ordered PbS₀.₈Se₀.₂ (No. 166)
functional: vdW-DF-cx
V/N: 26.4 A^3/atom

Ba2SrRuS6 (I4/m)
functional: DFT-PBEsol
electronic density of states near the Fermi level (within about 0.2 eV): 0.534 states/eV per atom
DOS spin polarization near E_F: -24.73 %
maximum local spin moment: 0.347 Bohr magnetons

Ta₂Nb₂CN (No. 6)
functional: DFT-PBEsol
electronic density of states near the Fermi level (within about 0.2 eV): 0.391 states/eV per atom
isotropic shear modulus μ (Hill approximation): 134.8 GPa
E_VRH: 345.3 GPa
unscreened plasma energy averaged over polarisation directions: 5.023 eV
product of resistivity and electron mean free path, averaged over directions: 11.73 10⁻¹⁶ Ω m²
VRH Poisson's ratio: 0.280

Li2Al2SeTe3 (C2)
functional: CAM-B3LYP
bulk modulus B_0: 33 GPa

Al₄PNSb₂ (No. 38)
functional: DFT-PBEsol
V/N: 20.8 A^3/atom

Zr₄CdSiC₂ (No. 187)
functional: DFT (LDA)
electronic density of states near the Fermi level (within about 0.2 eV): 0.535 states/eV per atom

ScPdCuSn (F-43m)
functional: MS-PBEl
heat of formation: -0.69 eV atom⁻¹

Ga2AlInP4 (Amm2)
functional: r2SCANh
computed min. direct gap: 2.222 eV